Formula  Case  Theory  Remark  Initial-state Ga 1s binding energy relative to the average for gallium in the defect-free film [eV]  ΔE_B(Ga 1s, initial state) with respect to the same site in the defect-free cell [eV]
non-crystalline In-Ga oxide of metal composition In:Ga = 1:2  Ga atom (bonded to 6 O; 3.69 Å from the defect) at an O vacancy holding two H (charge 0; as two H on metals; the missing O was bonded to 3 Ga; nearest metals Ga at 1.9 Å, Ga at 2.3 Å, Ga at 2.4 Å, Ga at 2.9 Å and Ga at 3.0 Å)  r2SCAN meta-GGA  not checked against measurements; a learned potential made the glass; with the core hole its sign may differ  -0.06  -0.10
non-crystalline Ga-Zn oxide of metal composition Ga:Zn = 5:1  Ga atom (bonded to 4 O; 3.83 Å from the defect) at an O vacancy with one H 2.2 Å away (charge -1; as H on metal; the missing O was bonded to 2 Ga and 1 Zn; the metals nearest to the vacant site are Ga at 1.6 Å, Ga at 1.7 Å, Zn at 2.4 Å, Ga at 3.0 Å and Ga at 3.1 Å)  r2SCAN meta-GGA  not checked against measurements; a learned potential made the glass; metals trap two of the electrons; without the cell's charged background, about 0.2 eV higher per unit of positive charge; with the core hole its sign may differ  -0.09  -0.26
amorphous Ga-Zn oxide (Ga:Zn = 2:1)  Ga atom (bonded to 4 O; 3.93 Å from the defect) at an O vacancy holding one H (charge +1; as H on metal; the missing O was bonded to 2 Ga and 2 Zn; nearest metals Zn at 1.9 Å, Ga at 1.9 Å, Zn at 2.4 Å, Ga at 2.4 Å and Zn at 3.4 Å)  r2SCAN meta-GGA  not checked against measurements; a learned potential made the glass; without the cell's charged background, about 0.2 eV higher per unit of positive charge; with the core hole its sign may differ  0.32  0.04
non-crystalline In-Ga oxide of metal composition In:Ga = 1:5  Ga atom (neighbours O at 1.81, 1.82, 1.89 and 1.93 Å; nearest metal Ga at 2.79 Å; 2.06 Å from the defect) at an O vacancy (charge +2; the missing O was bonded to 3 Ga; nearest metals Ga at 1.7 Å, Ga at 2.1 Å, Ga at 2.2 Å, Ga at 2.5 Å and Ga at 3.3 Å)  r2SCAN meta-GGA  not checked against measurements; a learned potential made the glass; without the cell's charged background, about 0.2 eV higher per unit of positive charge; with the core hole its sign may differ  0.44  0.50
amorphous Ga-Zn oxide (Ga:Zn = 1:2)  Ga atom (bonded to 4 O; 3.63 Å from the defect) at interstitial H (charge -1; as H on metal; nearest metals Zn at 1.6 Å, Zn at 1.7 Å, Zn at 2.9 Å, Zn at 3.1 Å and Ga at 3.2 Å)  r2SCAN meta-GGA  not checked against measurements; a learned potential made the glass; usually not the lowest form at this charge; without the cell's charged background, about 0.2 eV higher per unit of positive charge; with the core hole its sign may differ  -0.41  -0.08
amorphous InGaZnO_x (In/Ga/Zn molar ratio 2/3/1)  Ga atom (bonded to 4 O; to 5 O without the defect; 3.16 Å from the defect) at an O vacancy with one H 2.9 Å away (charge -1; as H on metal; the missing O was bonded to 2 In and 2 Ga; the metals nearest to the vacant site are Zn at 0.9 Å, In at 2.2 Å, In at 2.4 Å, Ga at 2.6 Å and Zn at 3.4 Å)  r2SCAN meta-GGA  not checked against measurements; a learned potential made the glass; metals trap two of the electrons, and in HSE06 such forms are almost never as stable as charge +1; without the cell's charged background, about 0.2 eV higher per unit of positive charge; with the core hole its sign may differ  0.22  0.19
amorphous InGaZnO_x (In/Ga/Zn molar ratio 1/1/2)  Ga atom (bonded to 4 O; 3.70 Å from the defect) at an O vacancy with one H 4.8 Å away (charge -1; as H on metal; the missing O was bonded to 1 In and 2 Zn; the metals nearest to the vacant site are In at 1.4 Å, Zn at 2.0 Å, Zn at 2.5 Å, Zn at 3.1 Å and Zn at 3.3 Å)  r2SCAN meta-GGA  not checked against measurements; a learned potential made the glass; metals trap two of the electrons, and in HSE06 such forms are almost never as stable as charge +1; without the cell's charged background, about 0.2 eV higher per unit of positive charge; with the core hole its sign may differ  -0.07  -0.06
amorphous InGaZnO_x (In/Ga/Zn molar ratio 1/2/1)  Ga atom (bonded to 4 O; 3.64 Å from the defect) at an O vacancy (charge 0; the missing O was bonded to 1 In and 2 Ga; nearest metals Ga at 1.4 Å, Ga at 1.5 Å, In at 3.3 Å, In at 3.4 Å and Ga at 3.5 Å)  r2SCAN meta-GGA  not checked against measurements; a learned potential made the glass; includes a lasting rearrangement of the glass; with the core hole its sign may differ  0.10  -0.12
amorphous In-Ga oxide (In:Ga = 1:1)  Ga atom (with a share of the trapped electrons; neighbours O at 1.89, 1.91 and 1.93 Å; nearest metal Ga at 2.58 Å; 1.56 Å from the defect) at an O vacancy holding one H (charge -1; as H on metal; the missing O was bonded to 1 In and 2 Ga; nearest metals Ga at 1.6 Å, Ga at 1.6 Å, In at 2.3 Å, In at 3.4 Å and Ga at 3.6 Å)  r2SCAN meta-GGA  not checked against measurements; a learned potential made the glass; metals trap two of the electrons, and in HSE06 such forms are almost never as stable as charge +1; without the cell's charged background, about 0.2 eV higher per unit of positive charge; with the core hole its sign may differ  0.19  0.17
amorphous InGaZnO_x (In/Ga/Zn molar ratio 1/3/2)  Ga atom (neighbours O at 1.85, 1.87 and 1.87 Å; H at 1.61 Å; nearest metal Zn at 2.87 Å; 1.61 Å from the defect) at an O vacancy holding one H (charge +1; as H on metal; the missing O was bonded to 2 Ga and 2 Zn; nearest metals Zn at 1.7 Å, Ga at 1.9 Å, Ga at 2.3 Å, Zn at 2.4 Å and Ga at 3.4 Å)  r2SCAN meta-GGA  not checked against measurements; a learned potential made the glass; without the cell's charged background, about 0.2 eV higher per unit of positive charge; with the core hole its sign may differ  0.44  0.21
low-density amorphous InGaZnO4 (5.53 g/cm³)  Ga atom (bonded to 4 O; 2.26 Å from the defect) at interstitial H (charge +1; as a hydroxyl; nearest metals Ga at 2.3 Å, Zn at 2.3 Å, Zn at 2.7 Å, Ga at 2.8 Å and In at 3.0 Å)  r2SCAN meta-GGA  not checked against measurements; a learned potential made the glass; without the cell's charged background, about 0.2 eV higher per unit of positive charge; with the core hole its sign may differ  0.15  0.33
amorphous InGaZnO_x (In/Ga/Zn molar ratio 1/3/6)  Ga atom (neighbours O at 1.80, 1.80 and 1.81 Å; H at 1.67 Å; nearest metal Ga at 3.05 Å; 1.67 Å from the defect) at an O vacancy holding two H (charge 0; as two H on metals; the missing O was bonded to 2 Ga and 1 Zn; nearest metals Ga at 1.8 Å, Ga at 1.9 Å, Zn at 2.5 Å, Ga at 2.6 Å and Zn at 3.2 Å)  r2SCAN meta-GGA  not checked against measurements; a learned potential made the glass; with the core hole its sign may differ  0.28  0.75
non-crystalline In-Ga oxide of metal composition In:Ga = 2:1  Ga atom (bonded to 5 O; 3.13 Å from the defect) at interstitial H (charge -1; as a hydroxyl; nearest metals Ga at 2.4 Å, In at 2.5 Å, In at 2.7 Å, In at 2.7 Å and In at 2.8 Å)  r2SCAN meta-GGA  not checked against measurements; a learned potential made the glass; metals trap two of the electrons, and in HSE06 such forms are almost never as stable as charge +1; without the cell's charged background, about 0.2 eV higher per unit of positive charge; with the core hole its sign may differ  0.09  0.09
non-crystalline Ga-Zn oxide of metal composition Ga:Zn = 1:1  Ga atom (bonded to 4 O; 3.81 Å from the defect) at interstitial H (charge -1; as a hydroxyl; nearest metals Zn at 2.4 Å, Zn at 2.4 Å, Zn at 2.5 Å, Zn at 2.6 Å and Ga at 2.7 Å)  r2SCAN meta-GGA  not checked against measurements; a learned potential made the glass; metals trap two of the electrons; includes a lasting rearrangement of the glass; without the cell's charged background, about 0.2 eV higher per unit of positive charge; with the core hole its sign may differ  0.40  0.02
amorphous In-Ga-Zn oxide (In:Ga:Zn = 1:4:1)  Ga atom (bonded to 4 O; to 5 O without the defect; 2.36 Å from the defect) at an O vacancy (charge +2; the missing O was bonded to 2 Ga and 1 Zn; nearest metals Ga at 2.1 Å, Ga at 2.4 Å, Ga at 2.8 Å, Ga at 3.0 Å and Zn at 3.2 Å)  r2SCAN meta-GGA  not checked against measurements; a learned potential made the glass; without the cell's charged background, about 0.2 eV higher per unit of positive charge; with the core hole its sign may differ  0.02  0.46
Ga2O3 with an amorphous structure  Ga atom (with a share of the trapped electrons; neighbours O at 1.85, 1.87 and 1.90 Å; nearest metal Ga at 2.44 Å; 3.36 Å from the defect) at interstitial H (charge -1; as a hydroxyl; nearest metals Ga at 2.4 Å, Ga at 2.6 Å, Ga at 3.0 Å, Ga at 3.4 Å and Ga at 3.4 Å)  r2SCAN meta-GGA  not checked against measurements; a learned potential made the glass; metals trap two of the electrons; includes a lasting rearrangement of the glass; without the cell's charged background, about 0.2 eV higher per unit of positive charge; with the core hole its sign may differ  -0.77  -0.63